First-principles data

anti-CdI2-type dititanium monoxide, -3% uniaxial strain along [1-100] by r2SCAN -> mean transverse strain 0.786 %
CdRhSr2N (P4/mmm, #123), +1% uniaxial strain along [001] by r2SCAN -> mean transverse strain -0.308 %
Bi2SbTe3 (P-3m1), -1.5% uniaxial strain along [0001] by r2SCAN+D3(BJ) -> mean transverse strain 0.354 %
Ti2Fe2Ir2SnAl (P-4m2), -2% uniaxial strain along [110] by r2SCAN -> mean transverse strain 0.675 %